Calculated properties

ligand redistribution MoF6(g) + Si2H6(g) → MoHF5(g) + SiH3SiH2F(g) | transition-state theory with Eckart tunneling on ωB97M-V//ωB97X-D3(BJ) (remark: not checked against measurements) | decadic logarithm of the reaction rate constant in cm³ per molecule per second at 100 °C in the high-pressure limit -26.7 | decadic logarithm of the reaction rate constant in cm³ per molecule per second at 200 °C in the high-pressure limit -24.0 | decadic logarithm of the reaction rate constant in cm³ per molecule per second at 300 °C in the high-pressure limit -22.2 | decadic logarithm of the reaction rate constant in cm³ per molecule per second at 400 °C in the high-pressure limit -21.0
pristine Rh(111), adsorbed product of the step OH* → O* + H* (earlier: OH is adsorbed alone), at a coverage of 1.01/nm² | r²SCAN on r²SCAN+rVV10 geometries (remark: the product may have lower forms) | work function after adsorption 5.31 eV
initially bare CoSi2(111), ending in a Si-Co-Si trilayer, after adsorbing 3.6 F per nm², reaction HF(g) → F(surface) + 1/2 H2(g), 1.10 nm² cell | rev-vdW-DF2//r²SCAN+rVV10 (remark: not checked against measurements) | mean ΔE_rxn from zero up to this coverage -1.11 eV
gas-phase dissociative ionization e⁻ + GeMe3(OiPr) → GeMe3 + OiPr⁺ (rearranged) + 2 e⁻ | B2GP-PLYP-D3(BJ)//ωB97X-D3(BJ) (remark: not checked against measurements) | thermodynamic energy threshold E_thr at 0 K 9.74 eV
gaseous SiHClI, name: chloroiodosilyl radical | ωB97X-D3(BJ) | Hirshfeld spin population on the Cl atom 0.10 | Hirshfeld spin population on the I atom 0.15
free-standing (101) slab of nonpolar orthorhombic (Pbcn) Hf0.5Zr0.5O2 with 12 cation layers, indices defined for lattice constants 4.9, 5.7, 5.2 Å, hafnium and zirconium occupying alternate planes, nothing adsorbed | r²SCAN+rVV10 (remark: not checked against measurements) | layer-averaged bond length for cation layer 7 (layer 1 at the face with the higher vacuum level) 2.089 Å | layer-averaged bond length for cation layer 8 (layer 1 at the face with the higher vacuum level) 2.088 Å | layer-averaged bond length for cation layer 9 (layer 1 at the face with the higher vacuum level) 2.089 Å | layer-averaged bond length for cation layer 10 (layer 1 at the face with the higher vacuum level) 2.081 Å | layer-averaged bond length for cation layer 11 (layer 1 at the face with the higher vacuum level) 2.108 Å | layer-averaged bond length for cation layer 12 (layer 1 at the face with the higher vacuum level) 2.088 Å
gaseous ZrCp(NMe2)3, name: (cyclopentadienyl)tris(dimethylamido)zirconium | ωB97M-V//ωB97X-D3(BJ) | N 2p character of the vertically ionized orbital 71 % | H 1s character of the vertically ionized orbital 16 % | C 2p character of the vertically ionized orbital 8 % | RMS radius of the vertically ionized orbital 2.1 Å
alpha-Al2O3, Li(i) center, charge state +1, free-carrier scattering neglected, directionally averaged | r²SCAN + T-matrix and Boltzmann transport (remark: this method missed its lab check on dopants that give free carriers; the defect's scattering is probably a little low) | threshold defect concentration (10% decrease in lattice thermal conductivity κ_lat, 300 K) 1.3e+20 cm⁻³
reaction Mo(CH2CHCHCH2)3(g) + 2 H2(g) → Mo(s) + CH2CHCHCH2(g) + 4 C2H4(g) | ωB97M(2) with measured sublimation enthalpies (remark: the same calculation in ωB97M-V missed its lab check) | enthalpy change of the reaction at 298 K 0.01 eV
3C-SiC, Ni(Si) center, total magnetic moment 0 μB for q = +2 and 1 μB for q = +1 | HSE06 | mass-weighted displacement ΔQ between charge states +2 and +1 0.73 amu^½ Å | max. atomic displacement, +2/+1 0.07 Å
bare Cu(111) surface, HfCl4 adsorbed on a full inhibitor layer of 1,2,4-triazole (bound by triazole → C2H2N3* + ½ H2; 5.4 per nm²), less one molecule per cell,, 1.48 nm² supercell | rev-vdW-DF2//r²SCAN+rVV10 (remark: not checked against measurements; the inhibitors move aside, over an unknown barrier) | molecular E_ads, negative for exothermic adsorption -1.46 eV
gas-phase reaction In(NHtBu)3 → In(NHtBu)2 + NHtBu | a collision-limit estimate on PBE0-D3(BJ) (remark: not checked against measurements) | maximum possible log10 k∞ at 200 °C, k∞ in s⁻¹ -7.8 | maximum possible log10 k∞ at 300 °C, k∞ in s⁻¹ -2.9 | maximum possible log10 k∞ at 400 °C, k∞ in s⁻¹ 0.6
the aqueous half-reaction [CuF2(H2O)4] + e⁻ ⇌ [CuF2]⁻ + 4 H2O | ωB97M-V/C-PCM//B3LYP-D4 with no outer waters and a literature proton hydration energy (remark: the same calculation in ωB97M-V/SMD missed its lab check) | E°_red (vs. SHE) 0.35 V
C [Fd-3m], Au on C's site | DD-RSH-CAM | highest stable charge state 2 e | lowest stable defect charge state -2 e
Si-Si bond-breaking attack of HF2⁻(aq) on the Si(SiH3)2F-SiH3 cluster model of silicon, microsolvated by 3 extra waters, 1 mol/L etchant, associative route, not the most favorable path found | ωB97M-V/SMD//B3LYP-D4 (remark: this method missed its lab check; rough, as a constrained structure stands in for a saddle) | effective activation Gibbs energy at 25 °C (maximum rise above the lowest preceding minimum, reactants included) 73.2 kJ/mol
amorphous SiO2 with 4.1 OH per nm², Hf atom (in C12H33HfN4; bonded to 4 N, and to 2 O of the surface) of reacted Hf(NEtMe)4 (turned into C12H33HfN4 (with H from the slab, on O)), coverage 0.69 per nm² | r²SCAN on r²SCAN+rVV10 geometries (remark: one small patch, and a learned potential made the glass; the surface is metastable, as it has a lower form; other products may be lower) | Bader charge on Hf in the ground state 2.42 e | final-state Bader charge of Hf, including the core-hole charge 2.42 e | increase in the adsorbate's Bader electron population with the core hole (an overestimate of the charge transfer) 0.14